First-principles data

At the WC level, AlC$_2$CuO$_6$ (R-3, No. 148) (under biaxial strain of +0.75% in the (0001) plane) shows an energy relative to the unstrained cell of 0.938 meV/atom and a mean in-plane stress, positive in tension of 2.181 GPa.

At the Stillinger-Weber (force field) level, S$_3$SeZn$_4$ (P3m1, No. 156) (under biaxial strain of +0.5% in the (0001) plane) shows an energy relative to the unstrained cell of 0.393 meV/atom and a mean in-plane stress, positive in tension of 0.613 GPa.

At the CHGNet 0.3.0 (machine-learned potential) level, AsBrNaY (P4/mmm, No. 123) (under biaxial strain of -3% in the (001) plane, other dimensions fixed) shows an energy relative to the unstrained cell of 19.59 meV/atom and a mean in-plane stress, positive in tension of -4.528 GPa.

At the PET-OMAD-S (machine-learned potential) level, GeN$_2$OSi (Cc, No. 9) (under biaxial strain of -3% in the (010) plane) shows an energy relative to the unstrained cell of 18.13 meV/atom and a mean in-plane stress, positive in tension of -7.564 GPa.

According to GFN1-xTB (tight binding), the gallium aluminum phosphide Ga$_2$AlP$_3$ (I-4m2, No. 119) (under biaxial strain of -0.75% in the (001) plane) has an energy relative to the unstrained cell of 0.829 meV/atom and a mean in-plane stress, positive in tension of -0.809 GPa.

According to DFT (LDA), Bi3SbTe6 (R3m) (-3% biaxial strain in the (0001) plane, other dimensions held) has an energy relative to the unstrained cell of 20.55 meV/atom and a mean in-plane stress, positive in tension of -3.601 GPa.

At the DFT-PBEsol level, the rubidium calcium indium phosphide RbCaInP$_2$ (P-4m2, No. 115) (under biaxial strain of -2.4% in the (001) plane) shows an energy relative to the unstrained cell of 8.459 meV/atom and a mean in-plane stress, positive in tension of -1.726 GPa.

At the SevenNet-l3i5 (machine-learned potential) level, the cobalt telluride Co$_3$Te$_4$ (Fd-3m, No. 227) (under biaxial strain of +3% in the (001) plane, other dimensions fixed) shows an energy relative to the unstrained cell of 25.26 meV/atom and a mean in-plane stress, positive in tension of 5.997 GPa.

According to PET-OMat-S (machine-learned potential), GeSi (P-3m1, No. 164) (ε_[0001] = -1.5%, uniaxial) has an energy relative to the unstrained cell of 2.468 meV/atom and a uniaxial stress, positive in tension of -2.388 GPa.

According to PET-OMAD-S (machine-learned potential), the lutetium gallium oxide LuGaO$_3$ (P6$_3$/mmc, No. 194) (under biaxial strain of +0.5% in the (0001) plane) has an energy relative to the unstrained cell of 0.518 meV/atom and a mean in-plane stress, positive in tension of 1.325 GPa.

According to DFT (LDA), the hafnium zirconium sulfide HfZrS$_4$ (P-3m1, No. 164) (under biaxial strain of +3% in the (0001) plane) has an energy relative to the unstrained cell of 19.52 meV/atom and a mean in-plane stress, positive in tension of 4.785 GPa.

According to DFT (r2SCAN), ceria (CeO$_2$) (shear strain of +3% between the [110] and [001] directions) has an energy relative to the unstrained cell of 2.122 meV/atom and a shear stress of 1.677 GPa.

At the MACE-MPA-0 (machine-learned potential) level, the tungsten molybdenum carbide WMo$_4$C$_5$ (Amm2, No. 38) (under biaxial strain of +0.8% in the (001) plane) shows an energy relative to the unstrained cell of 3.039 meV/atom and a mean in-plane stress, positive in tension of 5.870 GPa.

According to CHGNet 0.3.0 (machine-learned potential), the titanium niobium nitride Ti$_3$NbN$_4$ (I4/mmm, No. 139) (under biaxial strain of +1% in the (110) plane) has an energy relative to the unstrained cell of 1.430 meV/atom and a mean in-plane stress, positive in tension of 2.324 GPa.

According to PET-OMAD-S+D3(BJ) (machine-learned potential), Hf2ZrSe6 (P-3m1) (-3% biaxial strain in the (0001) plane) has an energy relative to the unstrained cell of 15.65 meV/atom and a mean in-plane stress, positive in tension of -3.821 GPa.

At the SevenNet-l3i5 (machine-learned potential) level, the strontium manganese iron oxide Sr$_2$MnFeO$_6$ (P4/mmm, No. 123) (under biaxial strain of +1.5% in the (001) plane, other dimensions fixed) shows an energy relative to the unstrained cell of 3.987 meV/atom and a mean in-plane stress, positive in tension of 3.554 GPa.